* triclinic Cr$_{7}$(PO$_{4}$)$_{6}$ in P-1, No. 2: HSE06 computed band gap 2.15 eV
* monoclinic Y$_{6}$GeC$_{2}$Se$_{3}$ in C2/m, No. 12: r2SCAN formation energy -1.44 eV per atom
* TaNbWMn in P4mm: r2SCAN resistivity times mean free path along worst axis 9.95 ×10⁻¹⁶ Ω m²
* orthorhombic Tm$_{3}$Ru in Pnma, No. 62: r2SCAN reflectance (450 nm) 52 %, reflectance (550 nm) 52 %, reflectance (633 nm) 52 %, reflectance (650 nm) 52 %